DFT results

| formula | space group | system | theory | remark | magnetic moment [Bohr magnetons per atom] |
|---|---|---|---|---|---|
| Pd₂NpGe₂ | I4/mmm, tetragonal | (100) face, 8.2 Å thick film | LDA | - | 0.8 |
| FeTlK₂O₄ | I4̄, tetragonal | - | PBEsol | not the ground state | 0.6 |
| Mn₃N₂ | R3̄c, rhombohedral | - | AM05 | - | 1.1 |
| Au₃TiMg₂ | P4/mmm, tetragonal | (101) face, 12.0 Å thick film | HSE06 | - | 0.2 |
| Fe₃Ta₂La | P4/mmm, tetragonal | (110) face, 8.6 Å thick film | r²SCAN+rVV10 | - | 0.6 |
| MnFe2PtNi2 | P4mm | (110) surface, 7.4 Å film | r2SCAN | not the ground state | 2.0 |
| CrMoNb₆ | I4/mmm, tetragonal | (100) face, 6.8 Å thick film | optPBE-vdW | - | 0.1 |
| CuGd | Pm3̄m, cubic | - | HSE06 | - | 3.6 |
| SnFeMn₂ | F4̄3m, cubic | (110) face, 4.2 Å thick film | PBEsol | - | 2.2 |
| Ag₂Mn₂AsS₆ | C2/m, monoclinic | (110) face, 15.2 Å thick film | HSE06 | not the ground state | 0.5 |
| CoZrHfSi₂ | I4̄m2, tetragonal | (100) face, 7.6 Å thick film | PBEsol | - | 0.0 |
| FeMnAs | P6̄2m, hexagonal | (101̄0) face, 10.7 Å thick film | r²SCAN+rVV10 | - | 1.8 |